{"formula": "HfN", "sg": "Fm-3m, no. 225", "case": "random distribution of H on the N sublattice, N-site fraction 6%, overall site fraction 2.9/100", "xc": "LDA on PBEsol geometries", "density of states at the Fermi level [states/(eV atom)]": 0.31}
{"formula": "reaction step from Al(CH3)3Cl* and RhCl2* to Al(CH3)2Cl* and Rh(CH3)Cl2* on the Rh(111) facet", "xc": "rev-vdW-DF2", "remark": "this method puts whole depositions too far uphill; a pose with a barely broken bond is lower", "reaction energy (each species adsorbed separately) [eV]": -1.09}
{"formula": "Ru/Rh interphase boundary with (0001)_hcp and (111)_fcc contact planes", "case": "the lowest in energy of 3 small samples, listed from the bottom up, strained by up to 0.3%, close-packed rows parallel, with about 25% of the atoms exchanged at random between the two interfacial planes", "xc": "r2SCAN", "remark": "the mixing is imposed, and needn't be stable", "net Bader charge per area of the lower Ru [e/nm²]": 2.1, "net Bader charge per area of the upper Rh [e/nm²]": -2.1}
{"formula": "amorphous Ga-Zn oxide (Ga:Zn = 2:1)", "case": "O atom (bonded to 1 Ga and 2 Zn; 3.01 Å from the defect) at an O vacancy (charge 0; the missing O was bonded to 3 Ga; nearest metals Ga at 1.4 Å, Ga at 1.6 Å, Ga at 2.3 Å, Zn at 3.2 Å and Ga at 3.3 Å)", "xc": "HSE06 on r2SCAN geometries", "remark": "such values missed their lab check; a learned potential made the glass", "quadrupole coupling C_Q of ¹⁷O [MHz]": -4.70}
{"formula": "a single Mo adatom on two layers of pseudomorphic Mo on Ta(110)", "xc": "RPBE", "remark": "not checked against measurements; the added element's arrangement is assumed", "hopping diffusion barrier in the easiest direction [eV]": 0.579}
{"formula": "Pca2₁ HfO2 with 12.5% Eu on cation sites, compensated by vacancies on 3.12% of O sites", "case": "zero stress, one Hf28Eu4O62 special quasirandom structure (SQS)", "xc": "r2SCAN+rVV10", "remark": "not checked against measurements", "Hill bulk modulus [GPa]": 207, "Hill shear modulus [GPa]": 91}
{"formula": "the aqueous cleavage of the B-O bond of B(OH)2-OSi(OH)3 (a cluster model of borosilicate glass) by HCl", "case": "3 further explicit waters, etchant at 1 mol/L, its parts already together, associative path", "xc": "ωB97M-V/SMD//B3LYP-D4", "remark": "this method missed its lab check; in ωB97M-V/SMD it lies below a neighboring minimum, so is no barrier from that side", "Gibbs energy of the second transition state relative to the separated reactants (H transfer, 25 °C) [kJ/mol]": 76.6}
{"formula": "gas-phase ion-pair formation e⁻ + SiMe3(OtBu) → SiMe3⁺ + OtBu⁻ + e⁻", "xc": "B2GP-PLYP-D3(BJ)//ωB97X-D3(BJ)", "remark": "not checked against measurements", "thermochemical threshold energy at 0 K [eV]": 9.42}
{"formula": "EI fragmentation pathway PbCl + e⁻ → Pb⁺ + Cl + 2e⁻ (gas phase)", "xc": "r2SCAN-D4//ωB97X-D3(BJ)", "remark": "not checked against measurements", "thermochemical threshold energy at 0 K [eV]": 10.47}
{"formula": "CCCC* → CCC* + C* on Si-terminated CoSi2(111)", "xc": "rev-vdW-DF2", "remark": "the saddle has no imaginary mode on a rigid slab; the surface itself rearranges", "C-C distance in the transition state (breaking bond) [Å]": 2.24, "net Bader charge on the adsorbate in the transition state [e]": -4.53, "zero-point correction to the forward barrier [eV]": -0.07}
{"formula": "amorphous InGaZnO4", "case": "O atom (bonded to 1 In, 1 Ga and 2 Zn; 2.92 Å from the defect) at interstitial H (charge +1; as a hydroxyl; nearest metals Ga at 2.3 Å, Zn at 2.5 Å, Zn at 2.5 Å, In at 2.6 Å and Zn at 2.7 Å)", "xc": "HSE06 on r2SCAN geometries", "remark": "such values missed their lab check; a learned potential made the glass", "quadrupole coupling C_Q of ¹⁷O [MHz]": 2.87}
{"formula": "cleavage of the Ge–H bond in the germanium cluster model GeH2(GeH3)–H by HF in aqueous solution", "case": "3 more waters included explicitly, 1 mol dm⁻³ etchant, proceeds directly with no adduct", "xc": "LC-ωPBE-D3(BJ)/SMD//B3LYP-D4", "remark": "this method missed its lab check; the change with temperature is unreliable; ωB97M-V's barriers for Ge and SiGe are far above those from measured etch rates", "log10 of the Eyring rate per bond in s⁻¹ (80 °C, 1 mol/L of etchant)": -10.3}
{"formula": "gas-phase dissociative electron attachment e⁻ + GeCl2(OtBu) → GeCl2⁻ + OtBu", "xc": "r2SCAN-D4//ωB97X-D3(BJ)", "remark": "not checked against measurements", "thermochemical threshold energy at 0 K [eV]": 0.27}
{"formula": "Sn(acac)2 on α-Al2O3(0001) bearing 15.3 nm⁻² bridging OH", "case": "0.73 intact molecules per nm²", "xc": "RPBE-D3//r2SCAN+rVV10", "remark": "not checked against measurements", "adsorption energy (negative if bound) [eV]": -1.41}
{"formula": "vacuum-separated HfO2 (010) slab containing 6 cation planes and constructed from the non-centrosymmetric orthorhombic structure (space group Pca2_1)", "case": "polar axis ∥ c, double-sided NH3 adsorption at 2 per 26 Å² per face", "xc": "one-shot HSE06 on r2SCAN+rVV10 orbitals and geometries", "remark": "not checked against measurements; sensitive to the arrangement of H; the k-mesh can miss a band edge", "ionisation energy (mean of both faces) [eV]": 5.53}
{"formula": "perovskite SrHfO3", "case": "(111) film at +2% biaxial strain, space group P21/c", "xc": "r2SCAN+rVV10", "remark": "not checked against measurements", "strain energy relative to the stress-free cell [meV per formula unit]": 49.5, "mean in-plane stress (positive if tensile) [GPa]": 6.0}
{"formula": "the reaction WF6* + B* → WF5* + BF* on W(110)", "xc": "RPBE//rev-vdW-DF2", "remark": "an adsorbed state has a lower form, perhaps behind a barrier; DFT didn't follow the whole path", "activation barrier from the separately adsorbed reactants [eV]": 0.73}
{"formula": "B2 LuZn", "sg": "Pm-3m", "case": "r2SCAN structure", "xc": "HSE06", "mean Fermi velocity [×10⁵ m/s]": 7.18}
{"formula": "a 6-atom Ir cluster on Ru(0001)", "case": "lowest flat-lying form", "xc": "r2SCAN+rVV10", "shortest Ir-Ir distance within the cluster [Å]": 2.59, "shortest distance to a surface Ru atom [Å]": 2.50, "net Bader charge on the cluster [e]": -1.26, "net Hirshfeld spin moment on the cluster [μB]": 2.4, "adhesion energy against the free cluster frozen in this shape (positive if bound) [eV]": 20.55}
{"formula": "gas-phase ion-pair formation e⁻ + LaCp3 → LaCp2⁺ + Cp⁻ + e⁻", "xc": "B2GP-PLYP-D3(BJ)//ωB97X-D3(BJ)", "remark": "not checked against measurements", "thermochemical threshold energy at 0 K [eV]": 7.19}
{"formula": "pristine Cu(111)", "case": "H2 adsorbed on a full inhibitor layer of methanesulfonic acid (bound by MeSO3H → CH3SO3* + ½ H2; 5.4 per nm²), 1.48 nm² supercell", "xc": "rev-vdW-DF2//r2SCAN+rVV10", "remark": "r2SCAN+rVV10 missed its lab check on layers' densities and losses", "molecular adsorption energy (negative if bound) [eV]": 0.12}
{"formula": "the reaction Mo(acac)2* → Mo(acac)* + acac* on Mo(110)", "case": "acac: acetylacetonate", "xc": "RPBE//rev-vdW-DF2", "remark": "only an estimate, as no saddle converged", "activation barrier from the adsorbed reactant [eV]": 1.47}
{"formula": "rutile TiO2", "sg": "P42/mnm", "case": "W on Ti's site", "xc": "HSE06", "remark": "a charge may not be stable", "zero phonon line (hole capture at charge +1) [eV]": 2.99, "relaxation energy (hole capture at charge +1) [eV]": 1.11, "mean phonon energy (hole capture at charge +1) [meV]": 82, "lower bound on the Huang Rhys factor (hole capture at charge +1)": 13.5, "classical barrier to nonradiative capture (hole capture at charge +1) [eV]": 0.80, "emission peak if radiative (hole capture at charge +1) [eV]": 1.88}
{"formula": "gas-phase reaction Ag(hfac)(N2) → Ag(hfac) + N2", "case": "hfac: hexafluoroacetylacetonato", "xc": "r2SCAN-D4//PBE0-D3(BJ)", "remark": "not checked against measurements", "bond dissociation enthalpy at 298 K [kJ/mol]": 56.2}